Computed values

MgBa2F6 (space group No. 164) by DFT (r2SCAN) -> Ba RMS displacement per axis at 0 K 0.037 Å, Mg RMS displacement per axis at 0 K 0.050 Å, F RMS displacement per axis at 0 K 0.066 Å
Ba7Cl2F12 (space group P-6), holes by r²SCAN + spin-orbit coupling (remark: The holes are so heavy that they may hop rather than move in bands, which the calculation assumes) -> thermoelectric power at 900 K and a carrier density of 1e+18 cm⁻³ 796 uV/K, thermoelectric power at 900 K and a carrier density of 1e+19 cm⁻³ 598 uV/K, thermoelectric power at 900 K and a carrier density of 1e+20 cm⁻³ 400 uV/K, thermoelectric power at 900 K and a carrier density of 1e+21 cm⁻³ 205 uV/K
ilmenite-type MnNiO3 (space group No. 148), evaluated at temperature T = 300 K by r²SCAN+U -> intragranular κ_lat along the a axis (grain size 100 nm) 13 W/mK, lattice thermal conductivity along the b axis within a single 100 nm grain 13 W/mK, κ_L along c in a single 100 nm grain 11 W/mK
CrCoPt2 (space group P4/mmm) by DFT-PBEsol -> electrical resistivity along the a axis at 300 K 6.1 micro-ohm cm, electrical resistivity along the c axis at 300 K 8.6 micro-ohm cm